Calculated properties

Formula; Case; Functional; Remark; Result
wurtzite Al0.67Sc0.33N(0001) capacitor with short-circuited Mo(110) electrodes; 8 cation planes thick, ordered alloy with zigzag chains of the rarer cation, bcc Mo strained to fit the film, abrupt single-domain model, with Pt in place of the metal of the electrode's first plane at its top interface, polarized toward the top interface; r2SCAN+rVV10; "not checked against measurements; an electrode reconstructed"; "out-of-plane zero-field polarization of the structure in the film's middle (counted from the layered hexagonal structure) 109.8 μC/cm²; electric displacement field in the film's middle 111.5 μC/cm²; out-of-plane strain in the film's middle (relative to the bulk at the same in-plane lattice) 0.5 %"
a shorted capacitor of tetragonal (P4mm) PbTiO3 (001) between Ru-ended RuAl(001) electrodes; 16 cation planes thick, ending in TiO2 below and PbO above, CsCl-type RuAl strained to fit the film, abrupt single-domain model, polarized toward the top interface; r2SCAN+rVV10; "not checked against measurements; the electrode is strained by up to 8.0%"; "out-of-plane zero-field polarization of the structure in the film's middle 89.8 μC/cm²; electric displacement field in the film's middle 89.2 μC/cm²; out-of-plane strain in the film's middle (relative to the bulk at the same in-plane lattice) -0.2 %"